Calculated properties

- La6Mn4P4O7 in P-4m2: DFT (r2SCAN) net magnetic moment 0.00 μB/atom
- rhombohedral Ag2Te in R3, #146: DFT (PBE) density 3.77 g/cm³, energy above competing phases 112 meV/atom, cohesive energy 2.43 eV/atom; vs observed: Ag2Te (P21/c): cohesive energy = 2.82 eV per atom (heats of formation); Ag2Te (hessite, P21/c): density = 8.4 g/cm³ (calculated from X-ray cell)
- cubic Ir2HfSi in Fm-3m, #225, spin-paired calculation: DFT (r2SCAN) formation energy -0.55 eV/atom
- hexagonal RbMnVO4 in P6_3, #173: r2SCAN+U net magnetic moment 0.00 μB/atom
- hexagonal Nb2FeC in P6_3/mmc, #194: DFT (PBE) largest atomic moment 1.94 μB, magnetisation 0.36 T, size of the spin polarisation at Fermi level 24 %, lead of parallel spins over the best other order 12 meV per magnetic atom
- tetragonal CaIr2P2 in I4/mmm, #139, spin-paired calculation: DFT (r2SCAN) density 10.33 g/cm³, cohesive energy 5.47 eV/atom, states at Fermi level 0.39 per eV per atom
- orthorhombic K2Be3Se4 in Ibam, #72: DFT (r2SCAN) volume 21.8 Å³/atom
- tetragonal LiNi2F6 in P4_2/mnm, #136: DFT (r2SCAN) density 4.33 g/cm³, energy above competing phases -4 meV/atom, cohesive energy 4.15 eV/atom, states at Fermi level 0.19 per eV per atom